Computed values

compound  case  functional  remark  result
a bilayer of α-In2Se3-type In2S3 (fourfold side down) on α-In2Se3-type In2S3 (fourfold side up) with its upper layer shifted 7/12 of the cell's long diagonal from AcBbA AcCbA stacking  sites lettered from the bottom, anions in capitals, AcBbA BaAcB is at 1/3  r2SCAN+rVV10  not checked against measurements; a layer's own planes slip at some shifts, so it may keep its form only by symmetry  energy relative to AcBbA BaAcB stacking 15.35 meV per unit cell; interlayer distance between facing atomic planes 3.071 Å
bilayer of α-In2Se3-type Ga2Se3 (fourfold side down) on α-In2Se3-type Ga2Se3 (fourfold side up) in AcBbA AcCbA stacking  site order: bottom to top, uppercase = anion  r2SCAN+rVV10  not checked against measurements  energy relative to AcBbA BaAcB stacking 71.87 meV per unit cell; interlayer distance between facing atomic planes 3.980 Å
bilayer of α-In2Se3-type Ga2S3 (fourfold side down) on α-In2Se3-type Ga2S3 (fourfold side up) midway between AcBbA BaAcB and AcBbA CbBaC stacking  site order: bottom to top, uppercase = anion  HSE06-D3(BJ) on r2SCAN+rVV10 geometries  not checked against measurements; sensitive to the layer spacing, which this method didn't relax  energy relative to AcBbA BaAcB stacking 18.45 meV per unit cell
bilayer of α-In2Se3 (fourfold side down) on α-In2Se3 (fourfold side up) in AcBbA CbBaC stacking  site order: bottom to top, uppercase = anion  HSE06-D3(BJ) on r2SCAN+rVV10 geometries  not checked against measurements; sensitive to the layer spacing, which this method didn't relax  energy relative to AcBbA BaAcB stacking -10.75 meV per unit cell